Q: What does r²SCAN+rVV10 give for the (001) surface of CsGaRhRuO6 [C2221] (remark: may be polar)?
A: The specific surface energy is 0.71 J m-2.

Q: What does r²SCAN+rVV10 give for a (110) slab of Na3Ba4AgTe4F4 [P-42m]?
A: The specific surface energy is 0.67 J m-2.

Task: estimate the r²SCAN+rVV10 result for a (210) slab of ordered Mg0.75Hg0.25Se [Pm-3m].
Answer: specific surface energy 0.62 J m-2

Q: What does r2SCAN meta-GGA give for a (010) slab of Fe2Ga5N7 [Imm2]?
A: The specific surface energy is 1.84 J m-2.

Q: What does r²SCAN+rVV10 give for a (210) slab of GdAgHg7Cd3Te4Se8 [P1]?
A: The specific surface energy is 0.30 J m-2.

Q: What does r2SCAN meta-GGA give for a (011) slab of Ge12Si12O47Se [P1]?
A: The specific surface energy is 0.97 J m-2.

Task: estimate the r²SCAN+rVV10 result for the (210) surface of MgIn2SiP4 [Pc].
Answer: specific surface energy 0.82 J m-2

Q: What does r²SCAN+rVV10 give for a (310) slab of CaCdIn4Se4S4 [F-43m]?
A: The specific surface energy is 0.52 J m-2.

Task: estimate the r2SCAN meta-GGA result for a (110) slab of Ta3MoNi2 [Fmm2] (NM calculation).
Answer: specific surface energy 2.92 J m-2

Q: What does r²SCAN+rVV10 give for a (3-1-21) slab of LiSc6RuI12 [R-3]?
A: The specific surface energy is 0.25 J m-2.

Q: What does r2SCAN meta-GGA give for a (001) slab of Ta5Hg [C2/m]?
A: The specific surface energy is 0.75 J m-2.

Q: What does r²SCAN+rVV10 give for the (010) surface of Hf3Zr3O10Se2 [Pc]?
A: The specific surface energy is 1.67 J m-2.